First-principles data

[r²SCAN+rVV10] antiparallel-stacked bilayer CdI2 (AbC CbA), stacking order: bottom → top, anions: uppercase (remark: not checked against measurements): energy measured from that of the AbC AcB stacking sequence = 73.08 meV per unit cell, perpendicular distance between facing atomic planes of neighbouring layers = 4.230 Å